First-principles data

When wolframite-type ScTaO4 (space group P2/c) (face: (1 2 -1)) is calculated with r2SCAN, the area-weighted mean surface energy from the Wulff construction is 1.27 J/m^2, the percentage area of the main crystallographic form in the equilibrium habit is 24 %, the particle flatness (Wulff model) is 1.165, the elongation of the Wulff polyhedron is 1.29, the equilibrium morphology sphericity is 0.93 and the E_f of a 5 nm nanoparticle is -3.363 eV/atom. When tetragonal LiMgGa₂ (space group #139) is calculated with r2SCAN+rVV10, the elongation of the Wulff polyhedron is 1.14, the particle flatness (Wulff model) is 1, the area-weighted mean surface energy from the Wulff construction is 0.844 J/m^2, the E_f of a 5 nm nanoparticle is -0.111 eV/atom and the equilibrium morphology sphericity is 0.93.